AlZnScO₄ [No. 160], Hg_Al, 1 in 4; DFT (PBEsol); substitution energy: 8.62 eV
TiSiC₂ [No. 156], In_Si (site 2 of 3), 1 in 9; RPBE (remark: doubtful: it includes the strain energy of another functional's geometry); substitution energy: 3.15 eV
CoCuGa3 [P3m1], Ir substituting for Co, 1 in 6; PET-OMat-S (machine-learned potential); substitution energy: -0.38 eV
pilsenite (Bi₄Te₃) [No. 166], Se_Te (3-fold site), 1 in 12; DFT-LDA (remark: doubtful: it includes the strain energy of another functional's geometry); substitution energy: -0.08 eV
Mo₅B₂Si [No. 69], Ge_Si, 1 in 4; DFT (PBE) (remark: doubtful: it includes the strain energy of another functional's geometry); substitution energy: 0.95 eV
Al₂PAs [No. 8], Te_As (site 2 of 2), 1 in 12; r2SCAN meta-GGA (remark: doubtful: it includes the strain energy of another functional's geometry); substitution energy: 1.39 eV
K2PtCl4 [P4/mmm], S substituting for Cl, 1 in 16; SevenNet-l3i5 (machine-learned potential); substitution energy: 1.69 eV
HfTiN2 [P2/m], W substituting for Ti (site 2 of 2), 1 in 6; DFT (PBE); substitution energy: 3.45 eV
GaIn₂PAs₂ [No. 156], Si_In (next to 3 As and 1 P), 1 in 8; DFT-LDA (remark: doubtful: it includes the strain energy of another functional's geometry); substitution energy: 0.59 eV
Al₄BAs₄Sb [No. 1], Ge_Al (site 1 of 4), 1 in 12; DFT (PBEsol); substitution energy: 1.07 eV
Zn₃MgO₄ [No. 156], La_Mg, 1 in 4; r2SCAN meta-GGA (remark: doubtful); substitution energy: 0.64 eV
Sc₃ThAs₄ [No. 221], Sr_Th, 1 in 4; r2SCAN meta-GGA; substitution energy: 0.87 eV